Calculated properties

Calculations on Ca2TiSnO6 (calcium titanium tin oxide) (space group P4/mmm, No. 123) with rigid-ion Morse (force field) yield a shear modulus (Hill average) of 99.33 GPa, a Young's modulus (Hill average) of 248.6 GPa, an elastic constant C11 of 301.7 GPa, an elastic constant C12 of 96.34 GPa, an elastic constant C13 of 98.91 GPa and an elastic constant C33 of 308.7 GPa. Calculations on lead titanate (space group Pm-3m, No. 221) (P = 5 GPa) with SevenNet-l3i5 (machine-learned potential) yield a shear modulus (Hill average) of 93.74 GPa, a Young's modulus (Hill average) of 242.2 GPa, an elastic constant C11 of 322.9 GPa, an elastic constant C12 of 129.3 GPa, an elastic constant C44 of 91.77 GPa and a Poisson's ratio (Hill average) of 0.292. Experimentally, PbTiO3 (P4mm) at ambient pressure has a Young's modulus of 81 GPa (298 K). Experimentally, PbTiO3 (cubic paraelectric, Pm-3m) at ambient pressure has a C11 of 234 GPa (783 K) and a C44 of 62 GPa (783 K). Experimentally, PbTiO3 (perovskite, P4mm) at ambient pressure has a Poisson's ratio of 0.2 (ceramic, approximate). With SevenNet-0 (machine-learned potential), we obtain for IrAgCuIn (space group Pmmm) a shear modulus (Hill average) of 29.35 GPa, a Young's modulus (Hill average) of 82.06 GPa, a Poisson's ratio (Hill average) of 0.398, a longitudinal speed of sound in a polycrystal of 3.764 km/s, a transverse speed of sound in a polycrystal of 1.549 km/s and an elastic Debye temperature of 206.1 K. Calculations on MnTiO4 (manganese titanium oxide) (space group Cmmm, No. 65) with MACE-MPA-0 (machine-learned potential) (remark: not the ground state) yield a shear modulus (Hill average) of 96.76 GPa and a Young's modulus (Hill average) of 248.9 GPa. With MACE-MPA-0 (machine-learned potential), we obtain for Ag2MgSiTe4 (space group I-4, No. 82) a shear modulus (Hill average) of 11.82 GPa, a Young's modulus (Hill average) of 32.03 GPa, an elastic constant C11 of 49.32 GPa, an elastic constant C12 of 29.99 GPa, an elastic constant C13 of 32.20 GPa and an elastic constant C33 of 43.82 GPa. Calculations on CsRbPbCl6 (cesium rubidium lead chloride) (space group F-43m, No. 216) with SevenNet-0 (machine-learned potential) yield a shear modulus (Hill average) of 2.94 GPa, a Young's modulus (Hill average) of 7.89 GPa, an elastic constant C11 of 11.31 GPa, an elastic constant C12 of 6.88 GPa, an elastic constant C44 of 3.55 GPa and a Poisson's ratio (Hill average) of 0.343. With MACE-MPA-0 (machine-learned potential), we obtain for Ag2TaNbO6 (silver tantalum niobium oxide) (space group R3, No. 146) a shear modulus (Hill average) of 39.04 GPa, a Young's modulus (Hill average) of 105.9 GPa, an elastic constant C11 of 201.8 GPa, an elastic constant C12 of 103.2 GPa, an elastic constant C13 of 82.62 GPa and an elastic constant C33 of 176.9 GPa. With PET-MAD-S 1.6 (machine-learned potential), we obtain for intermetallic LiGa (space group Fd-3m, No. 227) a shear modulus (Hill average) of 38.52 GPa, a Young's modulus (Hill average) of 91.34 GPa, an elastic constant C11 of 75.13 GPa, an elastic constant C12 of 35.10 GPa, an elastic constant C44 of 59.59 GPa and a Poisson's ratio (Hill average) of 0.186.